DFT results

crystal, space group, system, method, mean NN distance [angstrom], separation of the film's two opposite outermost atomic planes [angstrom], min. internuclear distance [angstrom]
IrSnO4(110) surface, I4_1md, 4.6 Å film, PBEsol, 1.959, 4.293, 1.909